{"formula": "monoclinic Cu₂InAlSe₄", "sg": "C2", "xc": "PET-OMat-S (machine-learned potential)", "atomic volume [Å³/atom]": 23.7}
{"formula": "Ag5PdAl", "sg": "P1", "case": "at 16 GPa", "xc": "DFT (PBEsol)", "density of states N(E) averaged over approximately E_F ± 0.2 eV [states/eV per atom]": 0.284}
{"formula": "monoclinic Au₄Mn₂Li₃", "sg": "C2/m", "xc": "HSE06 hybrid DFT", "net magnetic moment μ [μB/atom]": 1.03}
{"formula": "Ca3Ag2Ga", "sg": "P4/mmm", "xc": "HISS", "density of states N(E) averaged over approximately E_F ± 0.2 eV [states/eV per atom]": 0.530}
{"formula": "monoclinic C₂N₄O₄Te₃", "sg": "C2/c", "case": "uniaxial [010] strain of +2.4%, laterally clamped", "xc": "DFT-LDA", "theoretical direct band gap [eV]": 0.826}
{"formula": "Ni3CoInBi", "sg": "P-6m2", "xc": "HSE06 hybrid DFT", "density of states N(E) averaged over approximately E_F ± 0.2 eV [states/eV per atom]": 0.532}
{"formula": "MoPtGa", "sg": "Cmmm", "case": "+1% uniaxial strain along [100]", "xc": "r2SCAN meta-GGA", "maximum first-shell Mo–neighbour separation r_max [angstrom]": 2.925, "average transverse strain [%]": -0.458}
{"formula": "V2Au", "sg": "C2/m", "case": "+1% biaxial strain in the (100) plane", "xc": "r2SCAN+SOC", "theoretical bandgap [eV]": 0.00}
{"formula": "rhombohedral Zr₃TiS₈", "sg": "R3̄m", "xc": "HSE06+D3", "theoretical bandgap [eV]": 1.34}
{"formula": "HfMoSe3Te", "sg": "P3m1", "xc": "rVV10", "atomic volume [Å³/atom]": 24.6}
{"formula": "chalcopyrite silver selenogallate", "xc": "r2SCAN meta-GGA", "theoretical direct band gap [eV]": 0.807, "lab value": "band gap = 1.83 eV (direct)"}
{"formula": "orthorhombic Nb₂WCo₄Pt", "sg": "Pmmm", "xc": "rev-vdW-DF2", "density of states N(E) averaged over approximately E_F ± 0.2 eV [states/eV per atom]": 0.854}
{"formula": "CdPbSSe", "sg": "R3m", "xc": "DFT (PBEsol)", "E_form [eV per atom]": -0.51}
{"formula": "cubic MnPd₂Zn", "sg": "Fm3̄m", "xc": "LDA (VWN)", "net magnetic moment μ [μB/atom]": 1.06}
{"formula": "TaWZr2S8", "sg": "P3m1", "xc": "rVV10", "elastic stiffness c33 [GPa]": 50.73, "elastic stiffness c44 [GPa]": 5.67, "ν (Hill average)": 0.309}
{"formula": "Mg3ZnN2O", "sg": "P4/mmm", "xc": "DFT (PBEsol)", "E_form [eV per atom]": -1.15}
{"formula": "Al₂SeS", "case": "ultrathin sheet", "xc": "r2SCAN meta-GGA", "theoretical direct band gap [eV]": 3.024}
{"formula": "cubic neon", "sg": "Im3̄m", "xc": "TASK", "electron band mass [m_0]": 0.79, "lab value": "Ne (solid, Fm-3m): electron mass = 0.5 m_e (from Wannier series of methyl iodide impurity, impurity absorption spectra)"}
{"formula": "monoclinic GeClBr", "sg": "C2/m", "case": "pressure: 2 GPa", "xc": "rev-vdW-DF2", "electron band mass [m_0]": 0.41}
{"formula": "tetragonal FePt₄Pd₄", "sg": "I4/mmm", "xc": "PET-OMat-S (machine-learned potential)", "elastic stiffness c44 [GPa]": 100.4, "ν (Hill average)": 0.313, "longitudinal wave speed c_L in a polycrystal [km s⁻¹]": 4.019, "polycrystalline shear wave velocity [km s⁻¹]": 2.098, "Debye temperature Θ_D from the average sound velocity [K]": 283.5}
{"formula": "rhombohedral Mg₄Li₃Ge", "sg": "R3̄m", "xc": "SCAN", "remark": "doubtful: it includes the strain energy of another functional's geometry", "E_form [eV per atom]": -0.11}
{"formula": "rhombohedral magnesium monosulfide", "sg": "R3m", "xc": "r2SCAN+rVV10", "electron band mass [m_0]": 0.27}
{"formula": "tetragonal Rh₈Co", "sg": "I4/mmm", "case": "pressure: 4 GPa", "xc": "DFT (PBEsol)", "atomic volume [Å³/atom]": 13.0}
{"formula": "orthorhombic Ga₄PAsSb₂", "sg": "Amm2", "case": "pressure: 1.5 GPa", "xc": "r2SCAN meta-GGA", "strong optical absorption onset E_onset at 10 μm⁻¹ [eV]": 1.865, "reflectance at 589 nm [%]": 38.40, "refractive index at a wavelength of 589 nm": 4.121, "extinction coefficient κ (λ = 589 nm)": 0.733, "refractive index at a wavelength of 193 nm": 1.144, "extinction coefficient κ (λ = 193 nm)": 2.569}
{"formula": "rhombohedral lead metastannate", "sg": "R3̄", "xc": "HSE06+BSE", "ground-state direct-exciton binding energy [eV]": 0.479, "lowest bright exciton energy [eV]": 3.776, "strong optical absorption onset E_onset at 10 μm⁻¹ [eV]": 3.586, "reflectance at 589 nm [%]": 15.95, "refractive index at a wavelength of 589 nm": 2.330}
{"formula": "triclinic Zr₁₀CrW", "sg": "P1̄", "case": "+0.8% (001) biaxial strain", "xc": "r2SCAN meta-GGA", "unit-cell parameter a [angstrom]": 5.835, "b [angstrom]": 6.840, "c lattice constant [angstrom]": 7.659, "mass density [g/cm^3]": 7.316, "mean nearest-neighbour distance [angstrom]": 2.843, "shortest bond length from Zr to its first coordination sphere [angstrom]": 2.729}
{"formula": "orthorhombic Sc₄NbP₅", "sg": "Immm", "xc": "r2SCAN-L", "theoretical bandgap [eV]": 0.00}
{"formula": "Mn3WO6", "sg": "R-3", "case": "-1% uniaxial strain along [11-20]", "xc": "rSCAN", "remark": "not the ground state; doubtful", "hole effective mass (harmonic mean over directions) [m_0]": 2.233}
{"formula": "3R-niobium(IV) sulfide", "case": "uniaxially strained by +3% along [112̄0]", "xc": "DFT-LDA", "remark": "doubtful: the average over energy may be far from the value at the Fermi level itself, and can even change the other way", "density of states N(E) averaged over approximately E_F ± 0.2 eV [states/eV per atom]": 0.893}
{"formula": "orthorhombic Nb₆MoMn", "sg": "Pmmm", "xc": "r2SCAN meta-GGA", "atomic volume [Å³/atom]": 16.7}
{"formula": "CdI2-type SiS2", "sg": "P-3m1", "case": "at 4 GPa", "xc": "r2SCAN+D3(BJ)", "electron band mass [m_0]": 0.35}
{"formula": "monoclinic Cu₂HgPbSeTe₃", "sg": "Cm", "xc": "SevenNet-0 (machine-learned potential)", "lowest ω_opt(Γ) (< 0 if imaginary) [1/cm]": 25.26}